Simulation summary

LAK on r²SCAN geometries run on SiGe (F-43m) with Mg on 1.56% of the Si sites (3.7×10²⁰ cm⁻³), ordered alloy, periodic array of neutral dopants, at the undoped r2SCAN lattice, no spin-orbit coupling (remark: not checked against measurements; its carriers are neither clearly free nor bound) finished: total magnetic moment per dopant = 1.67 μ_B, magnetic moment of the magnesium atom = 0.05 μ_B, magnetic moment on the neighbours of Mg = 0.43 μ_B
TASK on r²SCAN geometries run on Zn2SnO4 (P4122) with 25% Mo substitution for Sn (3.1×10²¹ cm⁻³), periodically doped with neutral impurities, r2SCAN cell parameters from before doping, excluding SOC (remark: not checked against measurements) finished: total magnetic moment per dopant = 2 μ_B, magnetic moment of the molybdenum atom = 1.81 μ_B, magnetic moment on the neighbours of Mo = -0.05 μ_B
TASK on r²SCAN geometries run on F-43m GaAs containing 3.4×10²⁰ cm⁻³ of Pb_Ga defects (1.56% of Ga sites), periodically doped with neutral impurities, r2SCAN cell parameters from before doping, excluding SOC (remark: not checked against measurements) finished: total magnetic moment per dopant = 0.86 μ_B, magnetic moment of the lead atom = 0.14 μ_B, magnetic moment on the neighbours of Pb = 0.36 μ_B
DFT-r2SCAN run on 4H polytype of SiC (P6₃mc) with zinc substituted for 6.25% of its silicon atoms (3.0×10²¹ dopants per cm³), ordered array of neutral impurities on hexagonal (h) sites, 4 nearest-neighbor C, pure host's r2SCAN lattice, local symmetry 3m, spin-orbit coupling neglected (remark: not checked against measurements; another form is close in energy, and other methods may prefer it; its carriers are neither clearly free nor bound) finished: total magnetic moment per dopant = 0.41 μ_B, magnetic moment of the zinc atom = 0.05 μ_B, magnetic moment on the neighbours of Zn = 0.20 μ_B
HSE06 on r²SCAN geometries run on Zn-site-doped ZnO (P63mc, [V]/([V]+[Zn]) = 2.78%, N_V = 1.2×10²¹ cm⁻³), periodically doped with neutral impurities, r2SCAN cell parameters from before doping, excluding SOC (remark: not checked against measurements; unreliable, as the coarse k-mesh may polarize the carriers falsely) finished: total magnetic moment per dopant = 2.44 μ_B, magnetic moment of the vanadium atom = 1.86 μ_B, magnetic moment on the neighbours of V = 0.02 μ_B
LAK on r²SCAN geometries run on F-43m AlP containing 3.8×10²⁰ cm⁻³ of Ge_Al defects (1.56% of Al sites), periodically doped with neutral impurities, r2SCAN cell parameters from before doping, excluding SOC (remark: not checked against measurements; dopant states pin the Fermi level, so the carrier count is an estimate) finished: total magnetic moment per dopant = 0.48 μ_B, magnetic moment of the germanium atom = 0.09 μ_B, magnetic moment on the neighbours of Ge = 0.10 μ_B
LAK on r²SCAN+rVV10 geometries run on V-doped 2H-MoTe2 (P63/mmc) with 3.12% of Mo sites substituted (4.1×10²⁰ cm⁻³), bulk layered structure, periodically repeated neutral impurities, r2SCAN+rVV10 lattice of the pure host, spin-orbit coupling not included (remark: not checked against measurements) finished: total magnetic moment per dopant = 0.23 μ_B, magnetic moment of the vanadium atom = 0.11 μ_B, magnetic moment on the neighbours of V = -0.03 μ_B
TASK on r²SCAN geometries run on AlSb (F-43m) with a substitutional carbon concentration of 1.1×10²¹ cm⁻³ (6.25% of the aluminum sublattice), ordered doping with neutral centers, lattice parameters constrained to undoped r2SCAN+rVV10 values, excluding spin-orbit coupling (remark: not checked against measurements) finished: total magnetic moment per dopant = 0.84 μ_B, magnetic moment of the carbon atom = 0.11 μ_B, magnetic moment on the neighbours of C = 0.27 μ_B
TASK on r²SCAN geometries run on F-43m CdTe containing 4.5×10²⁰ cm⁻³ of In_Cd defects (3.12% of Cd sites), ordered doping with neutral centers, lattice parameters constrained to undoped r2SCAN+rVV10 values, excluding spin-orbit coupling (remark: not checked against measurements; its carriers are neither clearly free nor bound) finished: total magnetic moment per dopant = 0.97 μ_B, magnetic moment of the indium atom = 0.17 μ_B, magnetic moment on the neighbours of In = 0.38 μ_B
LAK on r²SCAN geometries run on Ge (Fd-3m) doped with 0.781 at.% substitutional Se (3.4×10²⁰ cm⁻³), periodic dopants in the neutral charge state, undoped r2SCAN lattice vectors, spin-orbit effects omitted, bottom of the conduction band taken at L (remark: not checked against measurements; its carriers are neither clearly free nor bound) finished: total magnetic moment per dopant = 0.11 μ_B, magnetic moment of the selenium atom = 0.00 μ_B, magnetic moment on the neighbours of Se = 0.05 μ_B
TASK on r²SCAN geometries run on F-43m AlSb containing 5.4×10²⁰ cm⁻³ of C_Al defects (3.12% of Al sites), ordered doping with neutral centers, lattice parameters constrained to undoped r2SCAN+rVV10 values, excluding spin-orbit coupling (remark: not checked against measurements) finished: total magnetic moment per dopant = 0.84 μ_B, magnetic moment of the carbon atom = 0.11 μ_B, magnetic moment on the neighbours of C = 0.26 μ_B
LAK on r²SCAN geometries run on F-43m ZnSe containing 3.4×10²⁰ cm⁻³ of As_Se defects (1.56% of Se sites), periodically doped with neutral impurities, r2SCAN cell parameters from before doping, excluding SOC (remark: not checked against measurements; its carriers are neither clearly free nor bound) finished: total magnetic moment per dopant = 0.57 μ_B, magnetic moment of the arsenic atom = 0.09 μ_B, magnetic moment on the neighbours of As = 0.04 μ_B
TASK on r²SCAN+rVV10 geometries run on Br-doped 2H-MoTe2 (P63/mmc) with 1% of Te sites substituted (2.6×10²⁰ cm⁻³), bulk layered crystal, periodic neutral dopants, undoped r2SCAN+rVV10 lattice, site symmetry m, no SOC (remark: not checked against measurements; another form is close in energy, and other methods may prefer it) finished: total magnetic moment per dopant = 1 μ_B, magnetic moment of the bromine atom = 0.01 μ_B, magnetic moment on the neighbours of Br = 1.50 μ_B
LAK on r²SCAN+rVV10 geometries run on Tc-doped 2H-MoTe2 (P63/mmc) with 4.17% of Mo sites substituted (5.4×10²⁰ cm⁻³), no SOC, bulk layered, periodic neutral dopants at the undoped r2SCAN+rVV10 lattice constants, mm2 site (remark: not checked against measurements; another form is close in energy, and other methods may prefer it) finished: total magnetic moment per dopant = 1 μ_B, magnetic moment of the technetium atom = 0.61 μ_B, magnetic moment on the neighbours of Tc = 0.00 μ_B
LAK on r²SCAN geometries run on InSb (F-43m) with Ge on 6.25% of the In sites (9.0×10²⁰ cm⁻³), periodic array of neutral dopants, at the undoped r2SCAN+rVV10 lattice, no spin-orbit coupling (remark: not checked against measurements; its carriers are neither clearly free nor bound) finished: total magnetic moment per dopant = 0.16 μ_B, magnetic moment of the germanium atom = 0.02 μ_B, magnetic moment on the neighbours of Ge = 0.07 μ_B
HSE06 on r²SCAN geometries run on Be-doped 3C-SiC (F-43m) with 3.12% of the Si sites substituted (1.5×10²¹ cm⁻³), neutral impurities periodically arranged on sites of 3m symmetry, undoped crystal's r2SCAN cell dimensions, no spin-orbit interaction (remark: not checked against measurements; another form is close in energy, and other methods may prefer it; unreliable, as the coarse k-mesh may polarize the carriers falsely; its carriers are neither clearly free nor bound) finished: total magnetic moment per dopant = 2 μ_B, magnetic moment of the beryllium atom = 0.07 μ_B, magnetic moment on the neighbours of Be = 0.63 μ_B
HSE06 on r²SCAN geometries run on ZnO (P63mc) at a doping level of 2.6×10²¹ cm⁻³ (6.25% substitution of Zn by Mn), periodically doped with neutral impurities, r2SCAN cell parameters from before doping, excluding SOC (remark: not checked against measurements) finished: total magnetic moment per dopant = 5 μ_B, magnetic moment of the manganese atom = 4.50 μ_B, magnetic moment on the neighbours of Mn = 0.17 μ_B
TASK on r²SCAN+rVV10 geometries run on Cl-doped 2H-WS2 (P63/mmc) with 1% of S sites substituted (3.7×10²⁰ cm⁻³), bulk layered crystal, periodic neutral dopants, undoped r2SCAN+rVV10 lattice, site symmetry m, no SOC (remark: not checked against measurements; another form is close in energy, and other methods may prefer it) finished: total magnetic moment per dopant = 1 μ_B, magnetic moment of the chlorine atom = 0.07 μ_B, magnetic moment on the neighbours of Cl = 0.79 μ_B
TASK on r²SCAN geometries run on rutile GeO2 (P42/mnm) with Ta on 6.25% of the Ge sites (2.2×10²¹ cm⁻³), periodic array of neutral dopants, at the undoped r2SCAN lattice, no spin-orbit coupling (remark: not checked against measurements) finished: total magnetic moment per dopant = 1 μ_B, magnetic moment of the tantalum atom = 0.76 μ_B, magnetic moment on the neighbours of Ta = -0.12 μ_B
DFT-r2SCAN run on monoclinic Ga2O3 (β phase, C2/m) with a substitutional Ti density of 6.3×10²⁰/cm³ (1.67% of the Ga lattice sites), neutral dopant in a periodic supercell, site coordinated by 6 O, undoped r2SCAN lattice parameters, without SOC (remark: not checked against measurements; dopant states pin the Fermi level, so the carrier count is an estimate) finished: total magnetic moment per dopant = 0.89 μ_B, magnetic moment of the titanium atom = 0.78 μ_B, magnetic moment on the neighbours of Ti = -0.03 μ_B
DFT-r2SCAN run on Zn-doped 3C-SiC (F-43m, 7.6×10²⁰ cm⁻³, 1.56% of Si sites substituted), periodically doped with neutral impurities, r2SCAN cell parameters from before doping, excluding SOC (remark: not checked against measurements) finished: total magnetic moment per dopant = 2 μ_B, magnetic moment of the zinc atom = 0.17 μ_B, magnetic moment on the neighbours of Zn = 0.64 μ_B
LAK on r²SCAN+rVV10 geometries run on HfS2 (P-3m1) with V on 4.17% of the Hf sites (6.2×10²⁰ cm⁻³), bulk layered crystal, periodic array of neutral dopants, at the undoped r2SCAN+rVV10 lattice, no spin-orbit coupling (remark: not checked against measurements) finished: total magnetic moment per dopant = 1 μ_B, magnetic moment of the vanadium atom = 1.17 μ_B, magnetic moment on the neighbours of V = -0.14 μ_B
DFT-r2SCAN run on 4H polytype of SiC (P6₃mc) with thallium substituted for 6.25% of its silicon atoms (3.0×10²¹ dopants per cm³), ordered array of neutral impurities on hexagonal (h) sites, 4 nearest-neighbor C, pure host's r2SCAN lattice, local symmetry 3m, spin-orbit coupling neglected (remark: not checked against measurements; another form is close in energy, and other methods may prefer it; its carriers are neither clearly free nor bound) finished: total magnetic moment per dopant = 0.44 μ_B, magnetic moment of the thallium atom = 0.05 μ_B, magnetic moment on the neighbours of Tl = 0.22 μ_B